Simulation summary

* Mn3RuSc2Si4 (C222): DFT-PBEsol (remark: doubtful: it relaxed to a cell whose proportions differ from the given one's by over 8%) bulk modulus 157 GPa
* OTe5Zn6 (P31m): PET-MAD-S 1.6 (machine-learned potential) bulk modulus 56 GPa
* AgCoCu3 (R3m): EAM (force field) bulk modulus 127 GPa
* CoRuSc4 (I422): DFT-PBEsol bulk modulus 98 GPa
* AgCuLa2Pt4Zn4 (P2/m): SevenNet-0 (machine-learned potential) bulk modulus 129 GPa
* ordered Mg0.75Zn0.25Pt (I4/mmm): PET-OMAD-S (machine-learned potential) bulk modulus 142 GPa
* Al2As3Ga (Pmn2_1): PET-OMat-S (machine-learned potential) bulk modulus 64 GPa
* Au2NbZn3 (P4/mmm): DFT-PBEsol bulk modulus 150 GPa